Computed values

formula	symmetry	method	remark	result	lab value
antimonselite (antimony selenide)	-	PBE0	doubtful: the k-mesh, or the interpolation on it, may be too coarse	calculated E_gap 1.86 eV	band gap = 1.2 eV (orthorhombic, 0 K, approximate)
Ga3PtCo2	P4/mmm, no. 123	r2SCAN	-	volume 12.6 Å3/atom	-